Q: What does PET-MAD-S 1.6+D3(BJ) (machine-learned potential) give for an ultrathin sheet of Ga2TeSe (P6_3mc, no. 186) (1 monolayer)?
A: The cleavage energy Ecl is 0.3 J/m^2.

Q: What does DFT-r2SCAN give for TiV3O8 (Immm, no. 71)?
A: The E_f is -2.8 eV per atom.

Task: estimate the DFT-PBEsol result for the (100) facet of NbNi2Al5 (I4/mmm, no. 139) (3.9 Å thick).
Answer: work function Φ 4.5 eV

Task: estimate the AM05 result for a substitutional B impurity at the C site (next to 5 Al) in Al4Zr2C5 (R-3m, no. 166) (sublattice concentration 1/15).
Answer: mean density of states in a window of roughly ±0.4 eV centred on EF 0.221 states/eV per atom